## O6 Si2 Ti1 (space group #21), at 2 GPa
PBEsol results
cell length a: 5.125 angstrom
b-axis lattice constant: 9.357 angstrom
unit-cell edge length c: 5.803 angstrom
ρ: 2.387 g/cc
mean NN distance: 1.637 angstrom
smallest first-neighbour distance of silicon: 1.612 angstrom

## C2 Ca1 In2 (space group #10)
WC results
lowest q = 0 optical phonon frequency ν_opt (minus sign if imaginary): -157.7 1/cm

## NbRuCoAl (space group P4mm)
SevenNet-0 (machine-learned potential) results
remark: doubtful: it relaxed to a cell whose proportions differ from the given one's by over 8%
bulk modulus B0: 212 GPa

## Cl2 O2 W1 (space group #26), -2% uniaxial strain along [100]
rev-vdW-DF2 results
volume per atom: 23.3 Å³/atom

## ordered Cd0.5Zn0.5In2O4 (space group #216), +1.5% uniaxial strain along [001], other dimensions held
PBEsol results
remark: doubtful
hole effective mass (harmonic mean over directions): 2.634 m₀

## Al1 Ga1 In1 Sb3 (space group #44), +0.5% uniaxial strain along [001]
PET-MAD-S 1.6 (machine-learned potential) results
remark: without LO-TO splitting
highest Γ-point phonon frequency: 317 1/cm

## Na2S (space group P63/mmc)
SevenNet-0 (machine-learned potential) results
elastic tensor component C11: 52.64 GPa
elastic tensor component C12: 62.70 GPa
elastic tensor component C13: 17.73 GPa
elastic tensor component C33: 32.32 GPa
elastic tensor component C44: 16.63 GPa

## B2 Cr13 Y3 (space group #191)
PBE results
volume per atom: 13.9 Å³/atom

## L12 AlFe3 (space group Pm-3m)
PBE results
calculated energy gap: 0.00 eV
observed: AlFe3 (Fm-3m): band gap 0 eV (metallic, no gap)

## Te5 Zr1, nanosheet, +2.25% biaxial strain in its plane
PBEsol results
E_vac − EF: 4.61 eV

## O8 Ti3 V1 (space group #12), +3% uniaxial strain along [010]
PBE results
maximum site-projected spin moment: 0.795 μ_B

## MgCdZn2O4 (space group Amm2)
PBE results
volume per atom: 14.0 Å³/atom

## ordered InGa0.5Al0.5O3 (space group #146)
PBEsol results
static εr: 13.8

## In2MnFeO6 (space group P21/c)
r2SCAN results
maximum site-projected spin moment: 4.110 μ_B

## Ta2NbCN2 (space group Ima2)
PBE results
volume per atom: 11.8 Å³/atom

## rutile VO2 (space group #136), +1% biaxial strain in the (001) plane
PET-OMAD-S (machine-learned potential) results
strain energy Es: 2.532 meV atom⁻¹
average in-plane normal stress (+ tensile, − compressive): 4.327 GPa